{"compound": "tetragonal Ag5Sn2", "space_group": "#123", "method": "MACE-MPA-0 (machine-learned potential)", "Hill-averaged shear modulus GH [GPa]": 8.48, "E_Hill [GPa]": 24.26, "stiffness matrix element C11 [GPa]": 72.23, "stiffness matrix element C12 [GPa]": 44.40, "stiffness matrix element C13 [GPa]": 59.19, "stiffness matrix element C33 [GPa]": 60.79}
{"compound": "tetragonal Ga3B4P7", "space_group": "#119", "method": "HSE06 hybrid DFT", "V/N [Å³ per atom]": 15}
{"compound": "orthorhombic Ba3SrBi2O", "space_group": "#71", "method": "HSE06 hybrid DFT", "max. Γ phonon freq. (computed cell) [cm⁻¹]": 240.6}
{"compound": "tetragonal K3AuI2", "space_group": "#139", "method": "HISS+SOC", "compression modulus [GPa]": 11}
{"compound": "cubic NiF3", "space_group": "#221", "method": "r2SCAN meta-GGA", "near-Fermi-level density of states (DOS, window half-width ≈ 0.2 eV) [states/eV per atom]": 0.143, "near-EF spin polarization [%]": 83.39, "largest atomic spin magnetic moment [μB]": 1.051, "average band velocity magnitude at EF [10⁵ m/s]": 5.271}
{"compound": "CsVS2", "space_group": "C2/c", "method": "r2SCAN meta-GGA", "remark": "doubtful", "heat of formation [eV/atom]": -1.4}
{"compound": "In4S4TeSe", "space_group": "Imm2", "method": "HSE06 hybrid DFT", "V/N [Å³ per atom]": 32}
{"compound": "WRuPtPd", "space_group": "Pmmm", "method": "PET-MAD-S 1.6 (machine-learned potential)", "Hill-averaged shear modulus GH [GPa]": 135.6, "E_Hill [GPa]": 346.7, "νH": 0.279, "polycrystalline longitudinal sound velocity [km/s]": 5.161, "vt (polycrystal) [km/s]": 2.860, "Debye temperature derived from elastic moduli [K]": 387.3}
{"compound": "rhombohedral MgSe", "space_group": "#160", "system": "under uniaxial strain of -0.8% in the [1-100] direction", "method": "PET-MAD-S 1.6+D3(BJ) (machine-learned potential)", "V/N [Å³ per atom]": 26}
{"compound": "hexagonal ScInSe2", "space_group": "#194", "method": "HSE06 hybrid DFT", "me* [m_0]": 0.37}
{"compound": "GaAl2P3", "space_group": "P3m1", "system": "at 1.5 GPa", "method": "HSE06 hybrid DFT", "computed electronic band gap [eV]": 2.2}
{"compound": "HfCo2Cu", "space_group": "P4/mmm", "method": "MACE-MPA-0 (machine-learned potential)", "softest optical mode frequency at q = 0 (negative if unstable) [cm⁻¹]": 138.3}
{"compound": "trigonal Ga6PAs3Sb2", "space_group": "#156", "method": "DFT (PBEsol)", "softest optical mode frequency at q = 0 (negative if unstable) [cm⁻¹]": 32.95, "mean κ_lat (T = 300 K) [W/(m K)]": 16.32, "κL (⊥ c, 300 K) [W/(m K)]": 19.20, "directionally averaged lattice thermal conductivity at room temperature without isotope scattering [W/(m K)]": 16.61}
{"compound": "tetragonal ZrMoN", "space_group": "#129", "method": "DFT (PBEsol)", "resistivity–mean free path product in the basal plane [10⁻¹⁶ Ω m²]": 12.08, "ρλ along the c-axis [10⁻¹⁶ Ω m²]": 10.62, "νH": 0.266, "polycrystalline longitudinal sound velocity [km/s]": 7.362, "vt (polycrystal) [km/s]": 4.158, "Debye temperature derived from elastic moduli [K]": 583.0}
{"compound": "rhombohedral In4Al4NAs7", "space_group": "#160", "system": "1 GPa", "method": "r2SCAN meta-GGA", "remark": "without LO-TO splitting", "highest optical phonon frequency at Γ [cm⁻¹]": 712}
{"compound": "HfTaAl2", "space_group": "Cmmm", "method": "PET-OMAD-S (machine-learned potential)", "remark": "without LO-TO splitting", "highest optical phonon frequency at Γ [cm⁻¹]": 319}